| formula | space group | functional | result |
|---|---|---|---|
| AgCa3Cu8 | #160 | r²SCAN | smallest copper–copper separation d_min 2.53 Å; minimum Ca–Cu interatomic distance 2.87 Å; minimum Cu–Ag interatomic distance 2.90 Å |
| MnCo3C | Pm-3m | r²SCAN | average net Bader charge per Mn atom 0.68 e; average net Bader charge per Co atom 0.18 e; average net Bader charge per C atom -1.21 e |